Computed values

When CdSO4 (space group Cmcm) (at 300 K) is calculated with r²SCAN, the κ_ph ∥ a is 3.7 W/m·K, the κ_ph ∥ b is 1.6 W/m·K and the lattice thermal conductivity along the c axis is 2.6 W/m·K.
We ran r²SCAN on SnO(SeO3) (space group Ima2) (at 300 K) and found that its κ_L is 2.5 W/m·K, its κ_L (isotopically pure) is 2.5 W/m·K, its lattice thermal conductivity at a crystallite size of 100 nm is 2.1 W/m·K, its lattice thermal diffusivity α_L is 1.2 mm²/s and its heat-capacity-weighted mean anharmonic linewidth relative to frequency (%) is 3.8.
When lanthanum magnesium manganese oxide (La2MgMnO6) (space group R-3) (at 600 K) is calculated with r2SCAN+U, the κ_L is 1.7 W/m·K, the κ_L (isotopically pure) is 1.7 W/m·K, the lattice thermal conductivity at a crystallite size of 100 nm is 1.6 W/m·K, the lattice thermal diffusivity α_L is 0.51 mm²/s, the isochoric heat capacity per unit volume is 3.31 MJ/(m³ K) and the heat-capacity-weighted mean anharmonic linewidth relative to frequency (%) is 6.5.
When anhydrite II (CaSO4) (at 600 K) is calculated with r²SCAN, the κ_ph ∥ a is 2.8 W/m·K and the lattice thermal conductivity along the c axis is 3.0 W/m·K.
We ran r²SCAN on Zr(SeO3)2 (space group P21/c) (at 300 K) and found that its κ_ph ∥ a is 1.8 W/m·K, its κ_ph ∥ b is 1.4 W/m·K and its lattice thermal conductivity along the c axis is 1.1 W/m·K.
When Ga2P3O9F3 (space group P63/m) (at 300 K) is calculated with r²SCAN, the κ_ph ∥ a is 1.4 W/m·K, the κ_ph ∥ b is 1.4 W/m·K and the lattice thermal conductivity along the c axis is 3.3 W/m·K.
We ran r²SCAN on sodalite-type Ca4Al6O13 (at 300 K) and found that its κ_L is 6.8 W/m·K, its lattice thermal conductivity at a crystallite size of 100 nm is 4.0 W/m·K and its lattice thermal diffusivity α_L is 3.5 mm²/s.
When CoCN2 (space group P63/mmc) (at 300 K) is calculated with r²SCAN, the κ_ph ∥ a is 8.6 W/m·K, the κ_ph ∥ b is 8.6 W/m·K and the lattice thermal conductivity along the c axis is 12 W/m·K.
When BaSeO4 (space group I41/a) (at 300 K) is calculated with r²SCAN, the κ_ph ∥ a is 1.7 W/m·K, the κ_ph ∥ b is 1.7 W/m·K and the lattice thermal conductivity along the c axis is 1.4 W/m·K.
We ran r²SCAN on monoclinic Li2CO3 (at 300 K) and found that its κ_ph ∥ a is 13 W/m·K, its κ_ph ∥ b is 11 W/m·K and its lattice thermal conductivity along the c axis is 7.0 W/m·K. Experiment gives it a thermal conductivity of 1.463 W/(m K) (solid).
When Na2CN2 (space group C2/m) (at 300 K) is calculated with r²SCAN, the κ_ph ∥ a is 7.1 W/m·K, the κ_ph ∥ b is 7.1 W/m·K and the lattice thermal conductivity along the c axis is 5.4 W/m·K.
When KZn(CO3)F (space group P-6c2) (at 300 K) is calculated with r²SCAN, the κ_L is 1.6 W/m·K, the κ_L (isotopically pure) is 1.6 W/m·K, the lattice thermal conductivity at a crystallite size of 100 nm is 1.5 W/m·K, the lattice thermal diffusivity α_L is 0.69 mm²/s and the heat-capacity-weighted mean anharmonic linewidth relative to frequency (%) is 5.7.